DFT results

AlCu₇(100) [Fm3̄m], top layer Cu₃Al, then 4 Cu | r2SCAN | work function φ 4.52 eV
Ga₂Mg₆N(110) [Fm3̄m], top layer half a plane of Mg, then Mg₂Ga₂N | r2SCAN | work function φ 3.58 eV
ordered RhIn₀.₇₅Ga₀.₂₅(104) [P4/mmm], top layer Rh₄In₃Ga, then Rh₄In₃Ga | r2SCAN | work function φ 4.73 eV
Sc4ZrN5 [Immm], (011) surface, ending in half a plane of N over Sc, N, Sc, N and Zr | r2SCAN | work function φ 2.86 eV
AuMg₄Sr(101) [Pmma], top layer half a plane of Mg, then Sr | r2SCAN | work function φ 3.05 eV
C₂CoNd(110) [Cc], top layer half a plane of Nd, then Nd and C | r2SCAN | work function φ 2.69 eV
half-Heusler AuBiCa(111), top layer Ca, then Au | r²SCAN+rVV10 | work function φ 2.83 eV
PdY₃(100) [Pnma], top layer Y, then Pd | r2SCAN | work function φ 3.28 eV